At the rev-vdW-DF2 level, the MoO2(NH2)Br(a) + H(a) → MoO2(NH2)(a) + HBr(a) step on a β-Mo2N(001) slab with both Mo and N in the terminating layer (remark: this method puts whole depositions too far uphill) shows a reaction energy (each species adsorbed separately) of 2.42 eV.

At the rev-vdW-DF2 level, the reaction CH2NCH2* → CH2NCH* + H* on Ir(111) (remark: not checked against measurements) shows a reaction energy (each species adsorbed separately) of -0.25 eV.

At the rev-vdW-DF2 level, the decomposition of surface-bound NH2N to surface-bound NHN and hydrogen adatom on Ru(10-15) (remark: not checked against measurements) shows a reaction energy (each species adsorbed separately) of -0.84 eV.

According to optB88-vdW//rev-vdW-DF2, the elementary step SiH4* → SiH3* + H* on the Si termination of tetragonal MoSi2(112) at 12.1 nm⁻² O precoverage (1.24 nm² cell) (remark: not checked against measurements; the surface itself rearranges; the layer has a lower arrangement that the search missed; may include a further rebuilding of the surface) has a reaction energy (each species adsorbed separately) of 0.23 eV.

According to r²SCAN+rVV10//rev-vdW-DF2, the surface reaction CH2CH(ads) → C2H2(ads) + H(ads) on C49-TiSi2(021) with Si termination (lattice parameters a < c < b) (remark: not checked against measurements) has a reaction energy (each species adsorbed separately) of 0.08 eV.

At the HSE06-D3(BJ)//r²SCAN+rVV10 level, the reaction O-H* + Hf(NEtMe)4 → O-Hf(NEtMe)3* + HNEtMe (Hf(NEtMe)4 = tetrakis(ethylmethylamido)hafnium) on hydroxylated m-ZrO2(-111) with 4.5 bridging OH/nm² (1.33 nm² cell) (remark: not checked against measurements) shows a reaction energy (from the separated reactants to the adsorbed products) of -4.97 eV, a reaction energy (from the separated reactants to the separated products) of -3.52 eV and a desorption energy of the gaseous product of 1.45 eV.

According to rev-vdW-DF2, SiH(ads) → H(ads) + Si(ads) over Rh(111) at 7.9 nm⁻² CO precoverage (1.01 nm² cell) (remark: not checked against measurements) has a reaction energy (each species adsorbed separately) of 0.14 eV.

At the r²SCAN+rVV10 level, the reaction [C5H7O2]* + HfCp(NMe2)3 → NMe2* + [C5H7O2]Hf(C5H5)(NMe2)2* (HfCp(NMe2)3 = (cyclopentadienyl)tris(dimethylamido)hafnium) at a full inhibitor layer of acetylacetone (enol) (bound by Hacac + OH* → C5H7O2* + H2O; 3.3 per nm²), less one molecule per cell, on amorphous HfO2 with 6.7 OH per 100 Å² of surface (1.19 nm² cell) (remark: not checked against measurements; one patch of a glass that a learned potential made; other bonds change too) shows a reaction energy (from the separated reactants to the adsorbed products) of -0.02 eV.

According to RPBE//rev-vdW-DF2, the reaction CHCHCHCHCCHCHCH* → CHCHCHCHC* + CHCHCH* on Al-terminated θ-CuAl2(001) (remark: not checked against measurements) has a reaction energy (each species adsorbed separately) of -0.11 eV.

At the optB88-vdW//rev-vdW-DF2 level, the reaction between adsorbed Al(CH3CH(CH2)CH3)3Br and adsorbed TiBr3 that yields adsorbed Al(CH3CH(CH2)CH3)2Br and adsorbed Ti(CH3CH(CH2)CH3)Br3 on the Al-terminated (110) surface of Al3Ti (remark: this method puts whole depositions too far uphill; the program warned about an electronic state) shows a reaction energy (each species adsorbed separately) of -0.25 eV.

At the optB88-vdW//rev-vdW-DF2 level, H abstraction from H2O2* by Me-amd* yielding OOH* and HMe-amd* on the (111) surface of copper (HMe-amd: N,N'-dimethylacetamidine, Me-amd: N,N'-dimethylacetamidinate) (remark: not checked against measurements) shows a reaction energy (each species adsorbed separately) of -0.15 eV.

According to rev-vdW-DF2, CH2NH2* → CHNH2* + H* on Si-terminated HfSi(210) (b < c < a) (remark: not checked against measurements) has a reaction energy (each species adsorbed separately) of -0.21 eV.

According to rev-vdW-DF2//r²SCAN+rVV10, the reaction PH2* → PH* + H* (decomposition of an adsorbed fragment; the group's H moves to a surface Si atom that is two bonds from its site, and its P atom bonds to a surface Ge atom that is two bonds from its site) at the two atoms of one dimer (Si-PH2 and Si-H) on otherwise clean Si(001)-2×1, with one Ge atom in the nearest like top site that isn't bonded to the site (2.36 nm² cell) (remark: not checked against measurements; a bare dimer is flat rather than buckled in some state; its electronic state is in doubt) has a reaction energy of 0.22 eV.

According to optB88-vdW//rev-vdW-DF2, the reaction HN(CH3)2* → N(CH3)2* + H* on Al-terminated RuAl(100) (remark: not checked against measurements) has a reaction energy (each species adsorbed separately) of -0.22 eV.

According to r²SCAN+rVV10, the reaction P=O + HF → P(F)-OH of one molecule with one P=O bond in phosphosilicate glass with one P to eight Si (modelled as Si32P4O74) (at one 1.45 Å bond picked for a low product, with the attacked P bonded to 4 O, and the double bond's O to 1 P) (remark: this method missed its lab check on reaction energies; the glass is a bond-switching model) has a reaction energy (from the free gas and the empty glass, negative if favourable) of -0.48 eV.

At the rev-vdW-DF2//r²SCAN+rVV10 level, the reaction [C5H15N2Si]* + Ru(tmm)(CO)3 → [C5H15N2Si]Ru(tmm)(CO)2* + CO (Ru(tmm)(CO)3 = tricarbonyl(trimethylenemethane)ruthenium) at a full inhibitor layer of tris(dimethylamino)(methyl)silane (bound by SiMe(NMe2)3 + H* → SiC5H15N2* + C2H7N; 1.4 per nm²), less one molecule per cell, on amorphous SiO2 with 4.1 OH per nm² (1.45 nm² cell) (remark: not checked against measurements; one patch of a glass that a learned potential made; the slab has a lower form) shows a reaction energy (from the separated reactants to the adsorbed products) of 0.90 eV and a reaction energy (from the separated reactants to the separated products) of 1.14 eV.

At the RPBE//rev-vdW-DF2 level, the reaction Co(tmeda)Cl2* + Si* → Co(tmeda)Cl* + SiCl* on Si-terminated CoSi2(111) (tmeda: tetramethylethylenediamine) (remark: this method puts whole depositions too far uphill) shows a reaction energy (each species adsorbed separately) of -0.86 eV.

According to RPBE//rev-vdW-DF2, the reaction CH3Br* → CH3* + Br* on Mo(110) (remark: not checked against measurements) has a reaction energy (each species adsorbed separately) of -2.13 eV.

According to optB88-vdW//rev-vdW-DF2, bond scission in Ta(NH3)I* to give TaI* and NH3* on the N-terminated ε-TaN(10-11) slab (remark: this method puts whole depositions too far uphill) has a reaction energy (each species adsorbed separately) of -0.29 eV.

At the r²SCAN on r²SCAN+rVV10 geometries level, the reaction Ti-O + H2O → Ti-OH + H-O of one molecule with one Ti-O bond in a-SrTiO3 (at one 1.83 Å bond picked as typical, with the attacked Ti bonded to 5 O, and the leaving O to 2 Ti and 2 Sr at angles of 90°, 94° and 129° to the bond) (remark: the same calculation in r2SCAN+rVV10 missed its lab check on reaction energies; a learned potential made the glass; other bonds change too; the search is unsure in glasses with a metal; the attacked bond doesn't fully break) shows a reaction energy (from the free gas and the empty glass, negative if favourable) of 0.03 eV.

According to ωB97M-V//r²SCAN+rVV10, the reaction O-[C4H12NSi]* + Mo(NtBu)2(NMe2)2 → O-Mo(NtBu)2(NMe2)* + [C4H12NSi]NMe2 (Mo(NtBu)2(NMe2)2 = bis(tert-butylimido)bis(dimethylamido)molybdenum) at a full inhibitor layer of bis(dimethylamino)dimethylsilane (bound by SiMe2(NMe2)2 + H* → SiC4H12N* + C2H7N; 1.8 per nm²), less one molecule per cell, on amorphous Al2O3 with 7.2 OH per 100 Å² of surface (1.11 nm² cell) (remark: not checked against measurements; one patch of a glass that a learned potential made; other bonds change too; the slab has a lower form) has a reaction energy (from the separated reactants to the adsorbed products) of -0.20 eV and a reaction energy (from the separated reactants to the separated products) of 0.21 eV.

According to HSE06-D3(BJ)//r²SCAN+rVV10, the reaction [C4H9S]* + MoCl5 → Cl* + [C4H9S]MoCl4 at a full inhibitor layer of butanethiol (bound by BuSH + OH* → C4H9S* + H2O; 4.1 per nm²) on amorphous WO3 with 4.1 OH per nm² (a model of tungsten's native oxide) (1.46 nm² cell) (remark: not checked against measurements; one patch of a glass that a learned potential made; other bonds change too) has a reaction energy (from the separated reactants to the separated products) of 0.65 eV.

At the rev-vdW-DF2 level, the loss of one I atom from adsorbed SiHI2 to the Co/Si-terminated CoSi(100) surface, leaving SiHI* and I* (remark: not checked against measurements; a bond is so stretched that an adsorbate may be little more than its pieces) shows a reaction energy (each species adsorbed separately) of 0.00 eV.

According to optB88-vdW//r²SCAN+rVV10, the reaction Ru(C6H6)(chd) → C12H13Ru* + H* (by C-H scission; Ru(C6H6)(chd) = (benzene)(1,3-cyclohexadiene)ruthenium) on Co(0001) (clean surface) (0.84 nm² cell) (remark: not checked against measurements) has a reaction energy (from the separated reactants to the adsorbed products) of -1.18 eV.